Computed values

According to r²SCAN, tin selenide (SnSe) in P6₃/mmc (remark: doubtful) has a density of states within about 0.2 eV of the Fermi energy of 0.147 states/eV per atom.
At the vdW-DF-cx level, AgNiAsCl in R3m (biaxial ε∥ = +0.75%, (0001) plane) shows a density of states within about 0.2 eV of the Fermi energy of 0.696 states/eV per atom, an average electron speed at the Fermi level of 2.717 10⁵ m/s, an E_strained − E_unstrained of 0.812 meV per atom and a mean biaxial stress (tension positive) of 0.722 GPa.